- am-InGaZnO₄, Ga atom (bonded to 4 O; 2.74 Å from the defect) at interstitial H (charge +1; as a hydroxyl; nearest metals Ga at 2.5 Å, Zn at 2.5 Å, Zn at 2.7 Å, Ga at 2.7 Å and Ga at 2.8 Å): HSE06 on r2SCAN geometries (remark: such values missed their lab check; a learned potential made the glass; includes a lasting rearrangement of the glass) C_Q(⁷¹Ga) -17.3 MHz